First-principles data

tetragonal MgTi4N4 in I4/mmm, no. 139 by PBEsol => net magnetic moment μ 0.0 μ_B/atom
rhombohedral K3Bi2InS6 in R-3m, no. 166 by r2SCAN+rVV10 => net magnetic moment μ 0.0 μ_B/atom